DFT results

Task: estimate the rev-vdW-DF2 result for the reaction CH3CH2I* → CH3CHI* + H* on Mo(110) precovered with 5.3 I per nm² (1.12 nm² cell) (remark: this method missed its lab check on clean surfaces' barriers; the layer rearranges into a higher form than its reference, and a lower one may exist; the barrier may be too high, as the path starts above the reactants' lowest state).
Answer: reverse activation barrier from the separately adsorbed products 0.71 eV

Task: estimate the PBEsol ΔSCF on r²SCAN+rVV10 geometries result for a surface Pd atom (bonded to 9 Pd, and to W of the adsorbate; 0.1 Å below the adsorbate-free surface's top heavy atom; one of 2 alike) beside the adsorbed product of the step WCl5 → WCl4* + Cl* on bare Pd(111) (coverage 0.95 per nm²) (remark: its lab check passed, but had no case like this; the product may have lower forms).
Answer: core-level Pd 3d5/2 binding energy (from the Fermi level, calibrated to one measured line) 335.83 eV and core-level Pd 3d5/2 binding-energy shift (relative to the substrate's own line) 0.74 eV

Q: What does PW6B95-D3(BJ)//ωB97X-D3(BJ) give for the gas-phase reaction between HfF4 and SiHCl yielding the insertion product Hf(SiHClF)F3 (remark: the same calculation in ωB97M-V missed its lab check on activation energies)?
A: The transition-state enthalpy at 298 K (relative to the separated reactants, singlet path, step 2 of 2) is -82.9 kJ/mol.

Q: What does LAK with a full core hole on r²SCAN geometries give for the O atom (of those within 4 Å) whose 1s level changes most at an O vacancy (charge 0) in amorphous InGaZnO_x (In/Ga/Zn molar ratio 1/2/1) (remark: such values missed their lab check; a learned potential made the glass; some sites include a lasting rearrangement of the glass)?
A: The onset of the O K-edge absorption (where the cross-section reaches 0.25 Mb, with 1 eV broadening, calibrated to ZnO's measured peak, mean over the 4 sites where it's bonded to 1 In and 2 Ga) is 532.07 eV, the onset of the O K-edge absorption (where the cross-section reaches 0.25 Mb, with 1 eV broadening, calibrated to ZnO's measured peak, mean over the 9 sites where it's bonded to 1 In, 1 Ga and 1 Zn) is 531.77 eV, the onset of the O K-edge absorption (where the cross-section reaches 0.25 Mb, with 1 eV broadening, calibrated to ZnO's measured peak, mean over the 3 sites where it's bonded to 1 In, 1 Ga and 2 Zn) is 531.81 eV, the centroid of the O K-edge absorption (over 528 to 548 eV, with 1 eV broadening, calibrated to ZnO's measured peak, mean over 32 sites) is 538.58 eV, the centroid of the O K-edge absorption (over 528 to 548 eV, with 1 eV broadening, calibrated to ZnO's measured peak, lowest of 32 sites) is 537.98 eV and the centroid of the O K-edge absorption (over 528 to 548 eV, with 1 eV broadening, calibrated to ZnO's measured peak, highest of 32 sites) is 539.27 eV.

Q: What does RPBE on r²SCAN geometries give for an extra Zn atom in amorphous Ta39Al14N47 (relaxed from the largest voids, mean over sites) (remark: the same calculation in r2SCAN missed its lab check; a learned potential made the glass; other atoms move most in some hops; the glass settled further at some sites; single hops understate the barrier to diffusion)?
A: The barrier of the easiest single hop is 1.09 eV and the solution energy at the easiest hop's saddle (against bulk Zn) is 2.91 eV.

Task: estimate the LAK on r²SCAN geometries result for an H atom (neighbours Zn at 1.66 Å (which has 3 O), Zn at 1.67 Å (3 O); nearest O at 2.72 and 2.85 Å) at an O vacancy holding one H (charge 0; as H on metal; the missing O was bonded to 4 Zn; nearest metals Zn at 1.9 Å, Zn at 2.1 Å, Zn at 2.1 Å, Zn at 2.7 Å and Zn at 3.3 Å) in a-InZnO (In:Zn = 1:3) (remark: not checked against measurements; a learned potential made the glass; the structure isn't a minimum in HSE06; it may ionize in a larger cell; this form is never the stable one in HSE06).
Answer: isotropic ¹H hyperfine coupling 7.1 MHz, principal ¹H hyperfine value (smallest in size) 6.3 MHz, principal ¹H hyperfine value (middle in size) 6.6 MHz and principal ¹H hyperfine value (largest in size) 8.3 MHz

Q: What does r²SCAN on HSE06 geometries give for Cu_Zn–Sn_Zn in zinc oxide (ZnO) (charge +2, spin 1/2, about C1 symmetry, nucleus: Zn with 4 O at 1.93 to 2.06 Å, 3.32 Å from the atom with the most spin)?
A: The quadrupole coupling eQVzz/h of ⁶⁷Zn is 19.2 MHz and the net spin on the atom (in its Voronoi cell) is 0.003 electrons.

Task: estimate the RPBE on r²SCAN geometries result for Sb diffusion by exchange with a vacancy in rhodium aluminide (RhAl) in Pm-3m (substituting for Al, as a complex with a vacant Al site) (remark: the same calculation in r2SCAN missed its lab check; an upper bound).
Answer: activation energy of diffusion at a fixed vacancy concentration 1.42 eV

Task: estimate the r²SCAN+rVV10 result for the reaction O-Zr(NMe2)3* + O → O-Zr(NMe2)2(NMeCH2)* + OH (hydrogen abstraction by a radical; following O-H* + Zr(NMe2)4 → O-Zr(NMe2)3* + HNMe2; the grafted Zr is bonded to one O and one OH of the surface) on α-cristobalite SiO2(101) terminated by 4.9 non-geminal single silanol groups per nm² (cell cross-section 1.63 nm² parallel to the surface) (remark: not checked against measurements; the starting surface has a lower form).
Answer: reaction energy (from the separated reactants to the separated products, at the best site found) -0.84 eV

Q: What does HSE give for Ca_Ga–V_O in β-gallium oxide (charge +2, spin 1/2, on the Ga site with 4 O at a mean 1.84 Å and the O site with 3 Ga at a mean 1.91 Å, about C1 symmetry, nucleus: Ca with 5 O at 2.10 to 2.71 Å, part of the defect, 2.34 Å from the atom with the most spin) (remark: the isotropic part lacks core polarization)?
A: The principal ⁴³Ca hyperfine value (smallest in size) is 2.76 MHz, the principal ⁴³Ca hyperfine value (middle in size) is 3.20 MHz and the principal ⁴³Ca hyperfine value (largest in size) is 3.26 MHz.

Task: estimate the LAK with a full core hole on r²SCAN geometries result for an O atom (neighbours Ga at 1.89 Å (which has 4 O), Ga at 2.02 Å (5 O), In at 2.19 Å (7 O), In at 2.23 Å (6 O)) in a-InGaO (In:Ga = 2:1) (no defects, quench #2, broadening = 1 eV, energy calibrated to expt. ZnO peak) (remark: not checked against measurements; a learned potential made the glass).
Answer: peak cross-section of the O K-edge absorption (1st of 4 peaks) 0.99 Mb, peak cross-section of the O K-edge absorption (2nd of 4 peaks) 0.70 Mb, peak cross-section of the O K-edge absorption (3rd of 4 peaks) 0.85 Mb and peak cross-section of the O K-edge absorption (4th of 4 peaks) 0.33 Mb

Q: What does rev-vdW-DF2//r²SCAN+rVV10 give for the removal of one surface atom as SiBr3(g) on Br-adsorbed Si(111) (θ = 10.4 Br/nm², clean starting surface: 2×2 with adatoms and rest atoms) (simulation cell with a 1.53 nm² cross-section parallel to the surface) (remark: not checked against measurements; a rebuilt layer, which a real surface needn't reach; an upper bound)?
A: The removal energy (at the easiest site found, with any ligands taken from the surface) is 1.97 eV.

Q: What does HSE give for Sr_Dy in C-type dysprosium oxide (lattice site of multiplicity 8 and Wyckoff letter a, bonded to 6 O, bond lengths averaging 2.28 Å) (remark: not checked against measurements)?
A: The highest stable charge is 1 e and the lowest stable charge is -1 e.

Q: What does DD-PBE0 on HSE06 geometries give for Ca_Ga–Mn_Ga in gallium nitride (GaN) (charge 0, spin 3/2, about Cs symmetry, nucleus: Ga with 4 N at 1.94 to 1.97 Å, 3.14 Å from the atom with the most spin, mean of 2 alike)?
A: The quadrupole coupling eQVzz/h of ⁶⁹Ga is 7.60 MHz and the net spin on the atom (in its Voronoi cell) is 0.006 electrons.

Task: estimate the HSE06-D3(BJ) on r²SCAN+rVV10 geometries result for monolayer boron phosphide on a polar monolayer of CuInP2Se6 (2×2 on 1×1 cells, the polar layer strained to fit, as the polar layer's dipole switches from away from boron phosphide to toward it) (remark: not checked against measurements).
Answer: change in the electrostatic potential step (vacuum above minus below) 0.747 V

Task: estimate the PBE0-D3(BJ)/SMD//B3LYP-D4 result for the aqueous cleavage of the Ge-O bond of Ge(OH)3-OSiH3 (a cluster model of SiGe's oxide) by acid hydrolysis with H3O⁺ (4 further explicit waters, etchant at 1 mol/L, associative path) (remark: this method missed its lab check; probably too high, as the hydronium must stay beside the bond).
Answer: Gibbs energy of the product complex relative to the separated reactants (25 °C) 27.0 kJ/mol

Q: What does rev-vdW-DF2//r²SCAN+rVV10 give for the reaction CH3Cl(g) → CH3* + Cl* (dissociative adsorption) at two neighbouring atoms of a step's edge (bare Si and bare Si) on H-precovered 4H-SiC(000-1) surface with bilayer steps, bare only where the reaction needs open sites (cell cross-section 2.62 nm² parallel to the surface) (remark: not checked against measurements; a structure isn't fully relaxed; its electronic state is in doubt)?
A: The reaction energy (from the separated reactants to the product) is -4.50 eV.

Q: What does TASK on r²SCAN geometries give for cubic SrTiO3 (Pm-3m) with Y at 12.5% of the Sr positions and a dopant density of 2.1 × 10²¹ /cm³ (non-SOC calculation, ordered array of neutral impurities, host at its undoped r2SCAN lattice constants) (remark: not checked against measurements; forms that distort the whole host were lower)?
A: The Fermi level above the conduction band edge (undoped host with as many electrons in jellium) is 0.210 eV.

Q: What does r²SCAN ΔSCF on r²SCAN+rVV10 geometries give for an F atom (bonded to Si, and to Al of the surface) of intact adsorbed SiF2 on clean (0001) face of Al2O3 in the alpha phase (areal coverage of 0.73 per square nanometer) (remark: its lab check passed, but had no case like this; partly dissociated, with a bond stretched by over 18%; at best metastable, as a reacted form is lower)?
A: The core-level F 1s binding energy (from the vacuum level of the adsorbate-free surface, calibrated to one measured line) is 691.77 eV.

Task: estimate the ωB97M-V//ωB97X-D3(BJ) result for the gas-phase oxidative addition PtCl2(CO)2 + SiHCl3 → PtH(SiCl3)Cl2(CO)2.
Answer: Eckart tunneling factor at the highest transition state (100 °C) 1, Eckart tunneling factor at the highest transition state (200 °C) 1, Eckart tunneling factor at the highest transition state (300 °C) 1 and Eckart tunneling factor at the highest transition state (400 °C) 1

Q: What does r²SCAN give for Li_Zn–Li_Zn in IGZO (InGaZnO4) in P2/m (cation-ordered cell, M = 1 μB at charge -1, M = 0 μB at charge -2) (remark: the pair isn't bound at some charges; such energies were too low in their lab check)?
A: The vertical photoionization energy (hole release from charge -1) is 1.76 eV.

Q: What does HISS give for Sn on Ga's site near the interface of amorphous Al2O3 on β-Ga2O3(-201) (0.5 Å into β-Ga2O3 from interface 1) (remark: one site in one model; a metastable level in HSE06; the same calculation in HSE06 missed its lab check)?
A: The transition level above valence band of β-Ga2O3 (0/-1) is 5.08 eV.

Q: What does r²SCAN+rVV10 give for a supported Mg_3 cluster on 1L HfS2 (1T polytype) (most stable configuration found, no reaction with the surface) (remark: this method missed its lab check; the program warned about an electronic state)?
A: The energy to detach one atom as an isolated adatom is -0.11 eV.

Q: What does PBE0-D3(BJ)//ωB97X-D3(BJ) give for gaseous MoCl3(NCMe)2 (name: bis(acetonitrile)trichloromolybdenum) (remark: not checked against measurements; a ground state's spin is unsure; the ion may have a lower form)?
A: The adiabatic electron affinity (the anion is in loosely held pieces) is 1.70 eV.

Q: What does GGA-PBEsol give for interstitial Br in cubic BAs in F-43m (in the lowest form on its migration path) (remark: a rival form or path lies close; not checked against measurements)?
A: The relaxation volume (charge -1, Fermi level at the valence band top) is 26.2 Å³ and the relaxation volume (charge -1, Fermi level at the conduction band bottom) is 27.3 Å³.

Task: estimate the r²SCAN on HSE06 geometries result for Ta_Hf–N_i in monoclinic hafnium oxide (charge +1, spin 1/2, about C1 symmetry, nucleus: O with 1 N at 1.34 Å, 1 Ta at 2.03 Å and 2 Hf at 2.53 to 2.73 Å, part of the defect, 1.34 Å from the atom with the most spin) (remark: this charge is never the stable one; in a test radical the isotropic part was over 25% off the all-electron value).
Answer: isotropic ¹⁷O hyperfine coupling a -48.1 MHz and axial ¹⁷O hyperfine coupling b (A∥ = a + 2b) -60.5 MHz

Task: estimate the GGA-PBEsol result for the Co solute atom at the (0001) surface of ruthenium (Ru) in P63/mmc ((01-19) vicinal surface, no reconstruction, A/B step alternation, avg. terrace width 10.5 Å, B step (close-packed edge, triangular microfacet), 1 Co per 8.1 Å of step length, Co terrace adatom (fcc site)).
Answer: magnetic moment of Co 1.7 μB

Q: What does transition-state theory on rev-vdW-DF2//r²SCAN+rVV10 give for the reaction N2H4 → NHNH2* + H* (dissociative adsorption) on bare Re(0001) surface (cell cross-section 1.05 nm² parallel to the surface) (remark: r2SCAN+rVV10 missed its lab check on barriers)?
A: The log10 of the rate constant of crossing the barrier in s⁻¹ (from the adsorbed state, 100 °C) is 5.0, the log10 of the rate constant of crossing the barrier in s⁻¹ (from the adsorbed state, 200 °C) is 6.7, the log10 of the rate constant of crossing the barrier in s⁻¹ (from the adsorbed state, 300 °C) is 7.9 and the log10 of the rate constant of crossing the barrier in s⁻¹ (from the adsorbed state, 400 °C) is 8.7.

Q: What does r²SCAN+rVV10 give for the band of the wag of NH2 bonded to Si (one mode per cell) at the reacting site before the step N-H* + N-Hf(NH2)3* → (N)2Hf(NH2)2* + NH3 (earlier: HfCl4 binds at N-H and loses Cl as HCl, then NH3 replaces the grafted group's Cl with NH2, releasing HCl (three times)) on β-phase Si3N4 (0001) surface with areal densities of 6.0 NH2/nm² and 6.0 NH/nm² (cell covering 1.5 square nanometres) (remark: not checked against measurements; less sure, as it couples to atoms that were held)?
A: The infrared intensity (per cell, field normal to the surface) is 4.5 km/mol.

Task: estimate the r²SCAN ΔSCF result for an In atom (with a share of the trapped electrons; neighbours O at 2.11, 2.24, 2.36 and 2.37 Å; nearest metal In at 2.82 Å; 2.71 Å from the defect) at interstitial H (charge -1; as a hydroxyl; nearest metals In at 2.5 Å, In at 2.6 Å, In at 2.7 Å, In at 2.8 Å and In at 2.9 Å) in am-In2O3 (remark: not checked against measurements; a learned potential made the glass; it may ionize in a larger cell; metals trap two of the electrons, and in HSE06 such forms are almost never as stable as charge +1; includes a lasting rearrangement of the glass; without the cell's charged background, about 0.2 eV higher per unit of positive charge).
Answer: core-level In 3d binding-energy shift (relative to its element's mean in the defect-free film) 0.09 eV

Task: estimate the r²SCAN on HSE06 geometries result for Ca on Al's site next to Mg on Al's site in wurtzite AlN in P63mc (charge +1, spin 3/2, about Cs symmetry, nucleus: Al with 4 N at 1.85 to 1.95 Å, 4.08 Å from the atom with the most spin, mean of 2 alike) (remark: a state with opposed spins is lower; the ground state is unsure; the isotropic part lacks core polarization).
Answer: isotropic ²⁷Al hyperfine coupling a -7.08 MHz and axial ²⁷Al hyperfine coupling b (A∥ = a + 2b) 0.23 MHz

Task: estimate the r²SCAN result for trinickel silicide (Ni3Si) in Pm-3m (L12, pulled along [100], free to relax laterally and in shear) (remark: run without spin, though a magnetic state lies lower at the highest stress).
Answer: true tensile stress (at 1% tensile strain) 2.33 GPa and true tensile stress (at 2.5% tensile strain) 5.84 GPa